DFT (r2SCAN) predicts that the (100) facet of Mg₅Zn₁₁O(OH)₁₅F₁₅ (#1) has a surface energy of 0.6 J/m².

r2SCAN+U+rVV10 gives CuTcAsO7 (P-1) a magnetization M of 0.0 Bohr magnetons per atom.

r2SCAN+rVV10 predicts that NaLi₂Ti₂Ga₃ (#129) (spin-paired calculation) has a mean atomic volume of 19 Å^3/atom.

DFT (PBEsol) predicts that TiRh3Ga2 (Cmmm) has a shear modulus G of 81 GPa and a Young's modulus of 216 GPa.